Calculated properties

According to DFT-PBE, intermetallic RuIr in No. 187 has a density of states within about 0.2 eV of the Fermi level of 0.850 states/eV per atom and a mean Fermi velocity of 5.680 10⁵ m/s.
At the DFT-PBEsol level, the (010) surface of monoclinic ZrO2 in P21/c (10.4 Å film) shows an electron affinity of 1.5 eV. Experiment gives ZrO2 (phase not stated) an electron affinity of 2.5 eV.
According to PET-MAD-S 1.6+D3(BJ) (machine-learned potential), β-AlGaO3 in No. 12 has a volume of 10 Å³ per atom.
At the vdW-DF level, Sb_Cr in CrF2 (chromium fluoride) in No. 14 (under -1.2% of biaxial strain in the (100) plane, 1 in 12) (remark: doubtful) shows a net spin moment of the cell of 43 μB and a largest spin moment on one atom of 3.761 μB.